First-principles data

formula, space group, system, method, remark, result, measured
CoC4N2H4Br2, Cmmm, lattice parameters set to CoC4N2H4Cl2 values, r2SCAN+rVV10, -, largest single-site spin moment (m_max) 0.958 Bohr magnetons, -
C8H5NiS5, P21, at a pressure of 1.5 GPa, AK13, -, largest single-site spin moment (m_max) 0.437 Bohr magnetons, -
PuI3, -, sheet, BLYP+U, -, largest single-site spin moment (m_max) 5.122 Bohr magnetons, -
rutile VO2, -, "[110], [001] shear strain component = +2.25%", HSE12s, "doubtful: the cells may be in different spin or electronic states, so their differences needn't come from the stated change", largest single-site spin moment (m_max) 0.910 Bohr magnetons, -
Co3Sn2, P4/mmm, -, DFT-PBEsol, -, largest single-site spin moment (m_max) 1.633 Bohr magnetons, -
CoOF, P41212, spins up-down-up-down, DFT-HSE06, -, largest single-site spin moment (m_max) 1.740 Bohr magnetons; E − E(parallel-spin start) -9.623 meV per Co atom, -
Y2MnZrS6, R3, -0.8% biaxial strain in the (10-10) plane, DFT-HSE06, -, largest single-site spin moment (m_max) 4.503 Bohr magnetons; strain energy 0.972 meV/atom; mean in-plane normal stress in the tension-positive convention -0.785 GPa, -
Rh2CoAl3, P4/mmm, -, LDA (VWN), doubtful: the smearing may have much effect on the result, largest single-site spin moment (m_max) 0.000 Bohr magnetons, -
Ba2MnB2O6, C2/m, (110)-layered antiferromagnetic order, MS1, -, largest single-site spin moment (m_max) 4.570 Bohr magnetons; energy difference ΔE with respect to the ferromagnetically initialised state -11.39 meV per Mn atom, -
ZnCdMnNbO6, P1, (001)-layered antiferromagnetic order, DFT-r2SCAN, -, largest single-site spin moment (m_max) 3.379 Bohr magnetons; energy difference ΔE with respect to the ferromagnetically initialised state 0.00 meV per Mn atom, -
La2NiO4, I4/mmm, -, DFT-PBEsol, -, largest single-site spin moment (m_max) 1.195 Bohr magnetons, "La2NiO4 (phase not stated): ordered moment 1.68 μB (for Ni, neutron diffraction)"
CuCr4AlSe8, F-43m, uniaxial [110] strain of -2%, DFT-HSE06, -, largest single-site spin moment (m_max) 3.191 Bohr magnetons, -
VS2, P-6m2, -, HSE06+D3(BJ), -, largest single-site spin moment (m_max) 1.139 Bohr magnetons, -
CrSeBr, C2/m, parallel spins, HSE12, -, largest single-site spin moment (m_max) 3.123 Bohr magnetons, -
C12H12Br2Cl2CuN2, P-1, (001) in-plane biaxial strain of -1.5%, rVV10, -, largest single-site spin moment (m_max) 0.477 Bohr magnetons, -
UNI, -, 2D form, PBEsol+U, -, largest single-site spin moment (m_max) 1.630 Bohr magnetons, -